When the (111) surface of GdZnSi3 [Cmmm] is calculated with r2SCAN+rVV10 (remark: perhaps lowered by a distortion), the surface energy σ is 0.79 J m-2.
We ran Boltzmann equation in r2SCAN, with Cd's mass set to 65.4 on CuCd2GaSe4 [I-42m, tetragonal] (temperature: 300, grain: 20, mass of: Cd, mass: 65.4) and found that its direction-averaged κL (20 nm grains, 300 K, r²SCAN phonon BTE, one element's mass changed) is 1.32 W/(m K).
We ran hybrid DFT (HSE06) on Ca10InNb5O24 [P1] and found that its cell volume per atom is 12.7 Å3/atom.
We ran DFT (r2SCAN) on Sr5Bi3O12 [P-1] and found that its energy width ΔE of the transparent range above the lowest plasmon resonance is 0.71 eV, its hyperbolic bandwidth is 0.43 eV, its chroma C* is 11, its CIELAB L* is 48, its a* value is -3 and its b* color value (+ yellow, − blue) is 10.
We ran DFT (r2SCAN) on Ti3MnFe2Co2 [R-3m, rhombohedral] and found that its cell volume per atom is 12.7 Å3/atom.
When Pr3Bi2Te [C2/c, monoclinic] is calculated with r2SCAN+rVV10, the modulus of rigidity (G) is 34 GPa and the Young's modulus is 85 GPa.
We ran DFT (r2SCAN) on Au5ZnIn [Cmcm] and found that its modulus of rigidity (G) is 25 GPa and its Young's modulus is 71 GPa.
When BaSi7P10 [P1, triclinic] is calculated with a model fitted to full electron-phonon transport (PBEsol, on bands fitted to HSE06's), the n-type PF_max (averaged over directions, model fitted to full electron-phonon matrix elements) is 12 μW/(cm K²).